* the transition state of the gas-phase ligand exchange RhH(CO)4 + SiH3N(CH3)2 → Rh(N(CH3)2)(CO)4 + SiH4, singlet path: ωB97X-D3(BJ) Rh-H distance (breaking bond) 3.45 Å, Rh-H Mayer bond order (breaking bond) 0.00, Si-N distance (breaking bond) 2.72 Å, Si-N Mayer bond order (breaking bond) 0.10, Rh-N distance (forming bond) 2.21 Å, Rh-N Mayer bond order (forming bond) 0.50